Calculated properties

Ba3MnNb2O9 [P-3m1] | r2SCAN+U and HSE06 | static dielectric constant ε0 58.0; vs lab value: static permittivity = 39 (perovskite, ceramic, 9.3 GHz)
In3O4P [P6_3] | r²SCAN | static dielectric constant ε0 19.6
La3O7Sb [Cmcm] | r²SCAN | static dielectric constant ε0 30.2
alpha-B2MnO4 | r2SCAN+U and HSE06 | static dielectric constant ε0 11.3
BaTe3O8 [C2/c] | r²SCAN | static dielectric constant ε0 15.1
O4SiSr2 [Fddd] | r²SCAN | static dielectric constant ε0 8.2
O4RhScZn [Imma] | r²SCAN | static dielectric constant ε0 13.2
AgCu5F12 [P-1] | r2SCAN and HSE06 | static dielectric constant ε0 5.5
B6Ba6O18SrZr [R-3] | r²SCAN | static dielectric constant ε0 11.9
AgCuIn2S4 [I-4] | r²SCAN | static dielectric constant ε0 11.2
Ba2O3Sr [P-3m1] | r²SCAN | static dielectric constant ε0 35.7
LaO8V2Y [I-4m2] | r²SCAN | static dielectric constant ε0 12.0